Simulation summary

Task: estimate the BLYP result for the (100) surface plane of ordered GaP0.6As0.4 (Imm2) (7.8 Å thick layer).
Answer: electron affinity (EA) 3.7 eV

Q: What does PBEsol give for AgCuGeS3 (P1)?
A: The V/N is 20 Å3/atom.

Q: What does WC give for the (001) surface of monoclinic ZrO2 (P21/c) (10.4 Å film)?
A: The ionization potential is 7.0 eV.

Q: What does HSE06 give for neutral S_i in MnIn3Mg2S8 (R-3m) (supercell size: 28 atoms, reference: pure elements) (remark: doubtful: it includes the strain energy of another functional's geometry)?
A: The defect formation energy is 1.1 eV.

Task: estimate the PET-OMat-S (machine-learned potential) result for Bi3Sn4In4Sb (P-43m).
Answer: V/N 35 Å3/atom

Task: estimate the r2SCAN result for Zr2PtPdAlGa (Amm2).
Answer: V/N 17 Å3/atom

Task: estimate the r²SCAN+rVV10 result for ZrTiCrN3 (I4mm).
Answer: DOS within ~0.2 eV of EF 0.364 states/eV per atom, spin polarisation near the Fermi level 5.21 % and largest atomic spin magnetic moment 2.595 μ_B

Task: estimate the MS0 result for a neutral Zn vacancy in LiNbO3-type ZnPbO3 (R3c) (40-atom cell, from the pure elements) (remark: doubtful: it includes the strain energy of another functional's geometry).
Answer: defect formation energy 5.4 eV

Q: What does HSE06 give for RuSc2Mg3 (P4/mmm)?
A: The DOS within ~0.4 eV of EF is 0.342 states/eV per atom.

Q: What does HSE06 give for a neutral Se vacancy (next to 3 Sb) in a sheet of InSbSSe2 (35-atom cell, from the pure elements) (remark: doubtful: it includes the strain energy of another functional's geometry)?
A: The defect formation energy is 1.3 eV.

Task: estimate the HSE06 result for Au substituting for Hg (site 5 of 5) in Hg5SeTe4 (Cm) (1 in 15).
Answer: theoretical E_LUMO − E_HOMO 0.000 eV

Q: What does HISS+SOC give for the (010) surface plane of CuYSTe (P2_1/c) (7.4 Å thick layer) (remark: doubtful: it includes the strain energy of another functional's geometry)?
A: The specific surface energy is 0.8 J/m^2.

Q: What does HSE06 give for Co2PtCu2 (Immm)?
A: The theoretical energy band gap is 0.0 eV.

Task: estimate the WC result for the (001) surface plane of AgSr8 (I4/mmm) (8.8 Å thick layer).
Answer: workfunction 1.1 eV

Q: What does PBEsol+SOC give for Ir2FeMg (Fm-3m)?
A: The DOS within ~0.2 eV of EF is 0.530 states/eV per atom, the largest atomic spin magnetic moment is 3.052 μ_B and the maximum on-site orbital magnetic moment (absolute value) is 0.114 μ_B.

Q: What does r2SCAN give for the (010) surface plane of Ga2Ag7Au2 (C2/m) (4.0 Å thick layer) (remark: doubtful)?
A: The workfunction is 4.2 eV.

Q: What does rVV10 give for Sn2TaS3Se3 (P3m1)?
A: The E_f is -0.5 eV atom⁻¹.

Q: What does Stillinger-Weber (force field) give for Zn2HgTe3 (Cc)?
A: The Hill shear modulus is 18.16 GPa, the Hill-averaged Young's modulus is 48.51 GPa, the νH is 0.336, the aggregate compressional wave velocity VP is 3.343 km/s, the polycrystalline shear wave velocity is 1.661 km/s and the elastic Debye temperature θD is 178.6 K.

Task: estimate the OFR2 result for the (10-10) surface plane of RhMn5 (P-62m) (15.1 Å thick layer) (remark: doubtful: it includes the strain energy of another functional's geometry).
Answer: specific surface energy 3.3 J/m^2

Q: What does AM05 give for the (001) surface plane of Cu2NiLa (P-1) (6.0 Å thick layer)?
A: The workfunction is 3.8 eV.

Task: estimate the PBEsol result for the (110) surface plane of In2Mg4N (I4_1/amd) (6.2 Å thick layer).
Answer: specific surface energy 1.0 J/m^2

Q: What does PET-OMat-S (machine-learned potential) give for a neutral H vacancy (2-fold site) in Rb2CrH5 (P4/mmm) (32-atom cell, from the pure elements) (remark: not the ground state)?
A: The defect formation energy is 0.9 eV.

Task: estimate the HSE12s result for Al11RhLa (P-1).
Answer: DOS within ~0.4 eV of EF 0.341 states/eV per atom

Task: estimate the HSE06 result for NiBa3O4 (R-3c).
Answer: theoretical E_LUMO − E_HOMO 3.534 eV and largest atomic spin magnetic moment 1.516 μ_B

Q: What does PBEsol give for Na2YScSe4 (P2/m)?
A: The Hill shear modulus is 27.87 GPa, the Hill-averaged Young's modulus is 68.96 GPa and the νH is 0.237.

Task: estimate the r²SCAN+rVV10 result for a 2D form of Hf3Te2 (I4/mmm) (3-layer).
Answer: theoretical energy band gap 0.0 eV

Q: What does r2SCAN give for the (010) surface plane of Mo3ZrC2N2 (C2/m) (4.4 Å thick layer)?
A: The mean nearest-neighbour (NN) spacing is 2.000 Å, the z_max − z_min of the slab's atomic positions is 4.068 Å and the min. internuclear distance is 1.894 Å.

Task: estimate the HSE06 result for Pd substituting for Ir in B2 IrAl (Pm-3m) (1 in 16).
Answer: DOS within ~0.4 eV of EF 0.224 states/eV per atom

Task: estimate the PBEsol result for Se substituting for S (site 2 of 3) in K3HWOS4 (Pmn21) (1 in 16).
Answer: substitution energy E_sub 0.4 eV

Task: estimate the r²SCAN+rVV10 result for the (100) surface plane of Ru2Cr (Pnma) (5.1 Å thick layer).
Answer: workfunction 4.7 eV

Q: What does HSE06 give for ordered Si0.5Ge0.5 (Cm)?
A: The theoretical maximum bandgap in the neighbourhood of the Fermi energy is 1.168 eV and the theoretical E_LUMO − E_HOMO is 1.168 eV.
As measured, Si0.5Ge0.5 (alloy, amorphous) has an optical gap of 1.43 eV (film, hydrogenated a-Si,Ge:H, about 50 at.% Ge, magnetron sputtered, Tauc plot).

Task: estimate the vdW-DF-cx result for neutral Va_Ba in RuLaBa2O6 (R-3) (30-atom host supercell) (remark: not the ground state).
Answer: M_tot per cell 7 μ_B and largest atomic spin magnetic moment 1.769 μ_B